First-principles data

Compound  Symmetry  Functional  Remark  Energy relative to the composition-weighted average of Ba₃Sr₃Mg₂ and Ba₃Ca₃Mg₂ in their Immm forms [meV atom⁻¹]
Ba₆SrCa₅Mg₄  C2/m  vdW-DF-cx  doubtful: it includes the strain energy of another functional's geometry  -0.642